reaction Rh(CH2CHCHCH2)(Cp)* + H* → Rh(CH2CHCHCH2)* + CpH* on Rh(111) by harmonic transition-state theory on rev-vdW-DF2 (remark: this method missed its lab check on barriers; an adsorbate's ring lies on the surface, and has nearly left its metal; the saddle is only one stage's, and another may be higher; a lower path, on which other bonds change too, may exist; DFT didn't follow the whole path) -> base-10 logarithm of the per-site forward rate constant in s⁻¹ at 200 °C and unit coverages -3.3, base-10 logarithm of the per-site forward rate constant in s⁻¹ at 300 °C and unit coverages -0.5, base-10 logarithm of the per-site forward rate constant in s⁻¹ at 400 °C and unit coverages 1.4
surface decomposition of SiClF3* to SiClF2* + F* on the Si termination of Mo5Si3(110) by harmonic transition-state theory on r2SCAN+rVV10//rev-vdW-DF2 (remark: the same calculation in rev-vdW-DF2 missed its lab check on barriers; DFT didn't follow the whole path) -> log10 kf(200 °C) in s⁻¹ 3.1, log10 kf(300 °C) in s⁻¹ 4.6, log10 kf(400 °C) in s⁻¹ 5.7, log10 of the reverse rate constant in s⁻¹ at 300 °C, per site at unit coverages 1.0, common logarithm of the reaction probability per molecule striking the surface from the gas at 300 °C -8.7
reaction AlH3(N(CH3)3)* → AlH3* + N(CH3)3* on Al/Ni-terminated NiAl(110) precovered with 3.0 Me-amd per nm², 1.64 nm² cell, Me-amd: N,N'-dimethylacetamidinate by harmonic transition-state theory on optB88-vdW//rev-vdW-DF2 (remark: the same calculation in rev-vdW-DF2 missed its lab check on clean surfaces' barriers; getting through the layer probably has a higher barrier; may be too fast, as any rise to the separated fragments isn't counted) -> log10 kf(200 °C) in s⁻¹ 0.6, log10 kf(300 °C) in s⁻¹ 2.3, log10 kf(400 °C) in s⁻¹ 3.5, log10 of the probability of reaction per impinging gas molecule at 300 °C, provided the layer does not block it -8.9
reaction Ru(MeCp)2* → Ru(cyclo[C(CH2)CHCHCHCH])(MeCp)* + H* on Ru(0001) precovered with 7.5 O per nm², slab area 1.59 × 10⁻¹⁴ cm² per cell by harmonic transition-state theory on rev-vdW-DF2 (remark: this method missed its lab check on clean surfaces' barriers; the barrier may be too high, as the path starts above the reactants' lowest state; may be too fast, as any rise to the separated fragments isn't counted) -> log10 kf(200 °C) in s⁻¹ 4.7, log10 kf(300 °C) in s⁻¹ 6.2, log10 kf(400 °C) in s⁻¹ 7.2
elementary step *SiClI3 → *SiClI2 + *I on tetragonal-phase MoSi2(110) with mixed Mo/Si termination by harmonic transition-state theory on optB88-vdW//rev-vdW-DF2 (remark: the same calculation in rev-vdW-DF2 missed its lab check on barriers; the barrier may be too low, as DFT didn't follow the whole path) -> log10 kf(200 °C) in s⁻¹ 9.3, log10 kf(300 °C) in s⁻¹ 9.8, log10 kf(400 °C) in s⁻¹ 10.2, log10 of the reverse rate constant in s⁻¹ at 300 °C, per site at unit coverages 2.7, common logarithm of the reaction probability per molecule striking the surface from the gas at 300 °C 0.0
the reaction Hf(N(CH3)2)3Cp(NH)* → Hf(N(CH3)2)2Cp(NH)* + N(CH3)2* on Hf/N-terminated HfN(100) by harmonic transition-state theory on RPBE//rev-vdW-DF2 -> log10 kf(200 °C) in s⁻¹ 9.6, log10 kf(300 °C) in s⁻¹ 10.2, log10 kf(400 °C) in s⁻¹ 10.6, log10 of the reverse rate constant in s⁻¹ at 300 °C, per site at unit coverages 0.6
the reaction SiH4* → SiH3* + H* on Si-terminated C54-TiSi2(111) precovered with 3.9 (Cp) per nm², 1.82 nm² cell by harmonic transition-state theory on optB88-vdW//rev-vdW-DF2 (remark: the same calculation in rev-vdW-DF2 missed its lab check on clean surfaces' barriers; the layer has a lower arrangement that the search missed; the saddle has no imaginary mode on a rigid slab; the barrier may be too low, as DFT didn't follow the whole path) -> log10 kf(200 °C) in s⁻¹ 0.4, log10 kf(300 °C) in s⁻¹ 2.0, log10 kf(400 °C) in s⁻¹ 3.2, log10 of the probability of reaction per impinging gas molecule at 300 °C, provided the layer does not block it -8.9
Al(CH3)2Cl* → Al(CH3)2* + Cl* on D0₂₃-ZrAl3(110), Al-terminated by harmonic transition-state theory on RPBE//rev-vdW-DF2 -> log10 kf(200 °C) in s⁻¹ 11.8, log10 kf(300 °C) in s⁻¹ 12.0, log10 kf(400 °C) in s⁻¹ 12.1, log10 of the reverse rate constant in s⁻¹ at 300 °C, per site at unit coverages 11.0, common logarithm of the reaction probability per molecule striking the surface from the gas at 300 °C -1.1
reaction Mo(PhMe)2* → Mo(cyclo[C(CH2)CHCHCHCHCH])(PhMe)* + H* on Mo(110) precovered with 9.1 H per nm², slab area 1.75 × 10⁻¹⁴ cm² per cell by harmonic transition-state theory on RPBE//rev-vdW-DF2 (remark: may be too fast, as any rise to the separated fragments isn't counted; the reactant is unbound in this method, so this means little) -> log10 kf(200 °C) in s⁻¹ 11.1, log10 kf(300 °C) in s⁻¹ 11.4, log10 kf(400 °C) in s⁻¹ 11.7
the reaction AlH(CH3)2* → Al(CH3)2* + H* on Al-terminated Al3Ta(110) precovered with 3.6 N(CH3)2 per nm², 1.4 nm² cell by harmonic transition-state theory on RPBE//rev-vdW-DF2 (remark: the reactant is unbound in this method, so this means little) -> log10 kf(200 °C) in s⁻¹ 8.8, log10 kf(300 °C) in s⁻¹ 9.6, log10 kf(400 °C) in s⁻¹ 10.2
*AlH(CH3)2Cl + *TiCl3 → *Ti(CH3)Cl3 + *AlH(CH3)Cl on Al-terminated Al3Ti(110) by harmonic transition-state theory on r2SCAN+rVV10//rev-vdW-DF2 (remark: the same calculation in rev-vdW-DF2 missed its lab check on barriers; may include the slab's own magnetism; a lower path, on which other bonds change too, may exist) -> base-10 logarithm of the per-site forward rate constant in s⁻¹ at 200 °C and unit coverages 2.8, base-10 logarithm of the per-site forward rate constant in s⁻¹ at 300 °C and unit coverages 4.4, base-10 logarithm of the per-site forward rate constant in s⁻¹ at 400 °C and unit coverages 5.5
the reaction RuCp2* → Ru(cyclo[CCHCHCHCH])(Cp)* + H* on Al/Ru-terminated RuAl(110) by harmonic transition-state theory on RPBE//rev-vdW-DF2 (remark: the reactant is unbound in this method, so this means little) -> log10 kf(200 °C) in s⁻¹ 9.5, log10 kf(300 °C) in s⁻¹ 10.1, log10 kf(400 °C) in s⁻¹ 10.6